HfO$_2$ with a four-coordinated vacancy next to lanthanum under Δμ(O) = −3 eV conditions by hybrid DFT (HSE06) (remark: Fermi level 2 eV below the conduction edge) → formation energy 4.03 eV